Calculations on La2Ti13Se12 (#12) (distant pair) with SCAN yield a density of states N(E) averaged over approximately EF ± 0.4 eV of 0.687 states/eV per atom.
Calculations on neutral In_Ag (11-fold site) in LaAg3In2 (#194) (36-atom supercell) with DFT-r2SCAN yield a density of states N(E) averaged over approximately EF ± 0.4 eV of 0.382 states/eV per atom.
With DFT-PBEsol, we obtain for Li_Mg (12-fold site) in Mg2Rh (#189) (substitution level 1/18) a density of states N(E) averaged over approximately EF ± 0.4 eV of 0.370 states/eV per atom.
With vdW-DF-cx, we obtain for Mn6N (#12) a density of states N(E) averaged over approximately EF ± 0.4 eV of 1.151 states/eV per atom.
With TM, we obtain for Zr5Si3 (#69) a density of states N(E) averaged over approximately EF ± 0.4 eV of 0.948 states/eV per atom.
Calculations on Sr2Au4Zn3Ga (#21) with BEEF-vdW yield a density of states N(E) averaged over approximately EF ± 0.4 eV of 0.424 states/eV per atom.
With DFT-HSE06, we obtain for Zn_Ni in Na2NiH4 (#139) (substitution level 1/9) a density of states N(E) averaged over approximately EF ± 0.4 eV of 0.117 states/eV per atom.
Calculations on CaLa6Te8 (#139) with TM (remark: doubtful) yield a density of states N(E) averaged over approximately EF ± 0.4 eV of 0.451 states/eV per atom.
With optB88-vdW, we obtain for Zn_Pt in Mg6PtIn2 (#157) (substitution level 1/6) a density of states N(E) averaged over approximately EF ± 0.4 eV of 0.368 states/eV per atom.
With HSEsol, we obtain for γ-Nb4N3 (I4/mmm) a density of states N(E) averaged over approximately EF ± 0.4 eV of 0.304 states/eV per atom.
Calculations on Au substituting for Ir (site 2 of 3) in MgLa2Ir4Si3 (C222) (1 in 12) with DFT-r2SCAN yield a density of states N(E) averaged over approximately EF ± 0.4 eV of 0.530 states/eV per atom.
With DFT-PBEsol, we obtain for Mg substituting for Mn in MoMnInC (P-3m1) (1 in 8) a density of states N(E) averaged over approximately EF ± 0.4 eV of 0.541 states/eV per atom, a spin polarization ratio near the Fermi energy of -22.95 %, a total spin moment per cell of 13.07 μ_B and a largest on-site spin moment of 2.019 μ_B.
Calculations on Zr6ZnN (#2) with DFT-PBEsol yield a density of states N(E) averaged over approximately EF ± 0.4 eV of 0.860 states/eV per atom.
Calculations on neutral V_Ba in BaPd2Bi3 (#166) (24-atom supercell) with DFT (LDA) yield a density of states N(E) averaged over approximately EF ± 0.4 eV of 0.484 states/eV per atom.
With r²SCAN+SOC, we obtain for neutral V_N (next to 5 Ti) in TiNbCN (#187) (36-atom supercell) a density of states N(E) averaged over approximately EF ± 0.4 eV of 0.454 states/eV per atom.
Calculations on InGa2NAs2 (#1) with DFT-r2SCAN yield a density of states N(E) averaged over approximately EF ± 0.4 eV of 0.064 states/eV per atom.
With DFT-r2SCAN, we obtain for Sc3RuGa2Al3 (#189) a density of states N(E) averaged over approximately EF ± 0.4 eV of 0.517 states/eV per atom, a VRH shear modulus G of 71.31 GPa, a polycrystalline Young's modulus (Hill) of 174.8 GPa, a C11 of 185.5 GPa, a C12 of 56.60 GPa and a C13 of 70.44 GPa.
With SOGGA, we obtain for WRh3 (C2/m) a density of states N(E) averaged over approximately EF ± 0.4 eV of 0.734 states/eV per atom.
With MS-PBEl, we obtain for Cr2GaSe4 (#227) a density of states N(E) averaged over approximately EF ± 0.4 eV of 0.321 states/eV per atom, a spin polarization ratio near the Fermi energy of 26.11 % and a largest on-site spin moment of 3.153 μ_B.
Calculations on a neutral Ta vacancy (next to 7 Al, 5 Ni and 2 Ta) in Ta2NbNi3Al6 (Cm) (36-atom cell) with DFT-HSE06 yield a density of states N(E) averaged over approximately EF ± 0.4 eV of 0.451 states/eV per atom.
With vdW-DF-cx, we obtain for MnFeSi2 (#123) a density of states N(E) averaged over approximately EF ± 0.4 eV of 0.724 states/eV per atom.
With DFT-r2SCAN, we obtain for Ta8Pt (I4/mmm) a density of states N(E) averaged over approximately EF ± 0.4 eV of 0.788 states/eV per atom.
Calculations on Sn_Nb in ZrNbMoIr (#216) (25% Sn doping) with DFT-PBEsol yield a density of states N(E) averaged over approximately EF ± 0.4 eV of 0.439 states/eV per atom.
With vdW-DF2, we obtain for Au_Mo (6-fold site) in Mo5Si3 (#15) (substitution level 1/20) a density of states N(E) averaged over approximately EF ± 0.4 eV of 0.684 states/eV per atom.